Task: estimate the r2SCAN result for the (10-10) surface of BaYZn3GaO7 in P63mc (ending in half a plane of O over BaYZn, from the bulk band edges).
Answer: valence band maximum below the vacuum level 5.51 eV